Formula & Symmetry & Theory & Result \\
\hline
C14H15N5O6 & Pc & r2SCAN+rVV10 & nearest neighbours (H–O) 0.98 Å; nearest neighbours (H–N) 1.05 Å; nearest neighbours (C–H) 1.07 Å; nearest neighbours (C–O) 1.21 Å; nearest neighbours (O–N) 1.24 Å; nearest neighbours (C–N) 1.29 Å \\
orthorhombic Zr$_3$NiIr$_2$ZnAl$_2$ & Amm2 & DFT (r2SCAN) & nearest neighbours (Ni–Al) 2.44 Å; nearest neighbours (Ni–Zn) 2.50 Å; nearest neighbours (Ir–Al) 2.71 Å; nearest neighbours (Zr–Ir) 2.75 Å \\
trigonal RbCaRhCl$_6$ (rubidium calcium rhodium chloride) & P312 & r2SCAN+rVV10 & nearest neighbours (Rh–Cl) 2.36 Å; nearest neighbours (Ca–Cl) 2.71 Å; nearest neighbours (Rb–Cl) 3.23 Å \\
monoclinic Ca$_6$Bi$_2$AsP & P2$_1$/c & r2SCAN+rVV10 & nearest neighbours (Ca–P) 2.79 Å; nearest neighbours (Ca–As) 2.84 Å; nearest neighbours (Ca–Bi) 3.20 Å \\
Cs2NpO2(SO4)2 & P21/c & DFT (r2SCAN) & nearest neighbours (S–O) 1.45 Å; nearest neighbours (Np–O) 1.76 Å; nearest neighbours (Cs–O) 3.07 Å \\
CrRh4AgGa2 & P4/mmm & DFT (r2SCAN) & nearest neighbours (Cr–Rh) 2.58 Å; nearest neighbours (Rh–Ga) 2.58 Å; nearest neighbours (Rh–Ag) 2.69 Å \\
monoclinic RbLaPd$_2$H$_6$ (rubidium lanthanum palladium hydride) & C2/c & DFT (r2SCAN) & nearest neighbours (Pd–H) 1.71 Å; nearest neighbours (La–H) 2.45 Å; nearest neighbours (Rb–H) 2.85 Å \\
monoclinic La-Ni-Sn compound La$_3$Ni$_2$Sn$_4$ & C2/m & DFT (r2SCAN) & nearest neighbours (Ni–Sn) 2.48 Å; nearest neighbours (La–Ni) 3.08 Å; nearest neighbours (La–Sn) 3.32 Å \\
Sr3PtGa3Ge2 & P-62m & DFT (r2SCAN) & nearest neighbours (Pt–Ga) 2.78 Å; nearest neighbours (Ga–Ge) 2.89 Å; nearest neighbours (Sr–Pt) 3.06 Å \\
triclinic C$_{16}$H$_{17}$ClN$_2$O$_3$ & P$\bar{1}$ & r2SCAN+rVV10 & nearest neighbours (H–N) 1.01 Å; nearest neighbours (H–O) 1.02 Å; nearest neighbours (C–H) 1.08 Å; nearest neighbours (C–O) 1.24 Å; nearest neighbours (C–N) 1.33 Å; nearest neighbours (C–C) 1.38 Å \\
rhombohedral Mg$_2$Ir$_3$Ge$_2$ (magnesium iridium germanide) & R$\bar{3}$m & DFT (r2SCAN) & nearest neighbours (Ir–Ge) 2.48 Å; nearest neighbours (Mg–Ir) 2.74 Å \\
orthorhombic La-Co-In-Bi compound La$_4$CoInBi & Cmcm & DFT (r2SCAN) & nearest neighbours (La–Co) 2.52 Å; nearest neighbours (La–In) 3.29 Å; nearest neighbours (La–Bi) 3.33 Å \\